First-principles data

With DFT-r2SCAN, we obtain for monoclinic SrSiP2 [C2/c, no. 15] a number of 3p electrons per silicon atom in filled states of 2.4, a number of 3p electrons per phosphorus atom in filled states of 4.2 and a centre of gravity of the occupied P 3p states with respect to the top of the valence band of -2.30 eV.

With DFT-r2SCAN, we obtain for cubic YScPdAg [F-43m, no. 216] a ħω_p (intraband, unscreened) of 5.50 eV, a lowest plasmon frequency of 11.60 eV, a localised surface plasmon Q factor (−ε_1/ε_2) for 633 nm light of 0.55, a fraction of incident sunlight absorbed by an opaque specimen of 39 %, a fraction of daylight transmitted by a 10-nm-thick film of 52 % and a mean imaginary part of the interband dielectric function from 800 to 2500 nm of 14.

Calculations on MoMnRuAl [F-43m] with r²SCAN+SOC yield a magneto-crystalline anisotropy energy density K_MCA of -0.81 MJ/m³ and a magneto-crystalline anisotropy energy E_MCA of -0.29 meV per magnetic atom.

Calculations on tetragonal YPtCuSn2 [I-4m2, no. 119] with DFT-r2SCAN yield a theoretical band gap including spin-orbit coupling of 0.00 eV.

Calculations on rhombohedral Zr3Ag2Al7 [R-3m, no. 166] with DFT-r2SCAN yield a shortest Al–Al bond length of 2.60 angstrom, a shortest Ag–Al distance of 2.65 angstrom, a shortest Zr–Al distance of 3.05 angstrom and a shortest Zr–Ag distance of 3.08 angstrom.

Calculations on orthorhombic ScTiCo2Sb2 [Pmn21, no. 31] with DFT-r2SCAN yield a shear modulus of elasticity of 62.6 GPa, a Young's modulus of 162 GPa, a Poisson ratio of 0.29, a mass density of 7.11 g/cc, a K of 129 GPa and a universal anisotropy index A^U of 0.23.

Calculations on NpSe4Cl6 [P-1] with DFT-HSE06 yield a theoretical lowest direct bandgap of 1.93 eV.

Calculations on trigonal Sr3Fe2TeO9 [P-3c1, no. 165] with r²SCAN+U yield an unsigned on-site spin magnetic moment (Fe, w/ SOC) of 3.84 μ_B.

With DFT-r2SCAN, we obtain for Mg2RuGa6 [P-3m1] a real part of the dielectric function at 633 nm of -1.4 and an imaginary relative permittivity (2nk) at 633 nm of 24.

With r²SCAN+U+rVV10, we obtain for monoclinic CsTi2Cl7 [P21/m, no. 11] a largest local spin moment inside an integration sphere of 0.79 μ_B and an energy of the most stable non-altermagnetic spin configuration with respect to the most stable altermagnetic one of -5.8 meV per magnetic atom.

With DFT-r2SCAN, we obtain for Zn2InGa2 [P4/mbm] a shortest Zn–Zn bond length of 2.66 angstrom, a shortest Zn–Ga distance of 2.70 angstrom and a shortest In–In bond length of 3.06 angstrom.

With r²SCAN+U+rVV10, we obtain for monoclinic MnH2Cl2 [C2/m, no. 12] a mean Bader basin volume V_Bader of Mn of 11.2 Å^3, a mean Bader basin volume V_Bader of H of 10.1 Å^3 and a mean Bader basin volume V_Bader of Cl of 29.7 Å^3.

With r²SCAN+rVV10, we obtain for monoclinic Pd2ZrSe3 [P21/m, no. 11] a formation enthalpy of -0.78 eV per atom.

Calculations on orthorhombic Sr2Rh2Cu [Immm, no. 71] with DFT-r2SCAN yield a stiffness coefficient c44 of 22.0 GPa, a stiffness coefficient c55 of 21.9 GPa and a stiffness coefficient c66 of 38.8 GPa.

Calculations on triclinic CrTi5(PO4)6 [P1, no. 1] with r²SCAN+U yield a m_e* of 25.00 m_0.

Calculations on orthorhombic ScOsH5 [Cmcm, no. 63] with DFT-r2SCAN yield a formation enthalpy of -0.37 eV per atom.